{"formula": "amorphous Si36N22C28H54 (SiCN:H, [H] = 39 at.%)", "case": "reaction Si-N + CH3OH → Si-OCH3 + H-N of one molecule with one Si-N bond, minimum from a search over such bonds", "xc": "r2SCAN on r2SCAN+rVV10 geometries", "remark": "barely checked against measurements; the glass is a bond-switching model; probably about 0.2 eV too low, to judge by coupled cluster on molecules; the attacked bond doesn't fully break", "TS energy (relative to the isolated molecule and bare glass) [eV]": 0.68}